Simulation summary

low-density non-crystalline InGaZnO4 (mass density 5.53 g/cm³), O vacancy (charge +1; the missing O was bonded to 1 In, 1 Ga and 1 Zn; nearest metals In at 2.3 Å, Zn at 2.3 Å, Ga at 2.6 Å, Zn at 3.2 Å and Zn at 3.4 Å) by r2SCAN (remark: not checked against measurements; a learned potential made the glass; it may ionize in a larger cell) => standard deviation of the full EPR spectrum due to In, Ga and H hyperfine splittings 532.5 mT, residual In, Ga and H hyperfine-induced ESR width without the dominant nucleus (SD of the full spectrum about its centre) 25.1 mT, spin-density participation ratio normalised to a cell of about 170 atoms 0.034
amorphous In-Ga-Zn oxide (In:Ga:Zn = 1:2:1), O vacancy (charge +1; the missing O was bonded to 2 Ga and 1 Zn; nearest metals Ga at 1.9 Å, Zn at 1.9 Å, Ga at 1.9 Å, Ga at 3.1 Å and Ga at 3.3 Å) by LAK on r2SCAN geometries (remark: not checked against measurements; a learned potential made the glass; the structure isn't a minimum in HSE06; this form is never the stable one in HSE06) => standard deviation of the full EPR spectrum due to In, Ga and H hyperfine splittings 40.4 mT, residual In, Ga and H hyperfine-induced ESR width without the dominant nucleus (SD of the full spectrum about its centre) 20.1 mT, spin-density participation ratio normalised to a cell of about 170 atoms 0.069
amorphous In-Ga-Zn-O (In:Ga:Zn = 1:1:2), O vacancy (charge +1; the missing O was bonded to 2 In and 2 Zn; nearest metals Zn at 2.0 Å, In at 2.1 Å, In at 2.3 Å, Zn at 2.5 Å and In at 3.2 Å) by HSE06 on r2SCAN geometries (remark: not checked against measurements; a learned potential made the glass; this form is never the stable one in HSE06) => standard deviation of the full EPR spectrum due to In, Ga and H hyperfine splittings 209.3 mT, residual In, Ga and H hyperfine-induced ESR width without the dominant nucleus (SD of the full spectrum about its centre) 82.1 mT, spin-density participation ratio normalised to a cell of about 160 atoms 0.086